DFT results

Crystal & Space group & Theory & Remark & Highest zone-center phonon [cm⁻¹] \\
\hline
CsSnGaF6 & P1 & DFT-HSE06 & doubtful: this method may have relaxed the cell to another structure than the given one; without LO-TO splitting & 567 \\